Q: What does GAM give for MgGeAl2In2O8 in Cm (remark: doubtful: it includes the strain energy of another functional's geometry)?
A: The ΔE_f is -1.64 eV atom⁻¹.

Task: estimate the revTPSS result for In2 O5 Sn2 in P-3m1 (remark: doubtful: it includes the strain energy of another functional's geometry).
Answer: ΔE_f -1.18 eV atom⁻¹

Task: estimate the r2SCAN result for Co2 Fe3 Ni6 Pd1 in Pmm2 (remark: doubtful: it includes the strain energy of another functional's geometry).
Answer: ΔE_f -0.09 eV atom⁻¹

Task: estimate the WC result for Cl6 Na2 Sn1 Zn1 in R3.
Answer: ΔE_f -1.58 eV atom⁻¹

Q: What does PET-MAD-S 1.6 (machine-learned potential) give for Rb3ScF6 (rubidium hexafluoroscandate) in Fm-3m?
A: The ΔE_f is -3.54 eV atom⁻¹.

Q: What does RPA@r2SCAN give for SrLiAs in P63/mmc (remark: doubtful: it includes the strain energy of another functional's geometry)?
A: The ΔE_f is -1.19 eV atom⁻¹.

Task: estimate the r2SCAN result for Ag1 Ba2 Pd2 in C2/c.
Answer: ΔE_f -0.51 eV atom⁻¹

Task: estimate the HSE06 result for Co3 Mn2 Ni1 Pt2 in I-4m2 (remark: doubtful: it includes the strain energy of another functional's geometry).
Answer: ΔE_f -0.20 eV atom⁻¹